At the r2SCAN+rVV10 level, interstitial Mn inside the layer in free-standing monolayer 2H-MoTe2 (remark: not checked against measurements) shows a binding energy of the free neutral atom to the sheet (positive if bound) of 2.46 eV.

According to HSE06, an adsorbed Cl atom on free-standing monolayer 2H-WSe<sub>2</sub> under 2% biaxial compressive strain (remark: not checked against measurements) has a binding energy of the free neutral atom to the sheet (positive if bound) of 0.67 eV.

At the HSE06 level, an adatom of N on free-standing monolayer 1T-HfSe2 (remark: the same atoms are lower as another defect; not checked against measurements) shows a binding energy of the free neutral atom to the sheet (positive if bound) of 1.48 eV.

According to HSE06, Zr_ad on free-standing ML 2H-MoSe<sub>2</sub> (remark: the same atoms are lower as another defect; not checked against measurements) has a binding energy of the free neutral atom to the sheet (positive if bound) of 2.01 eV.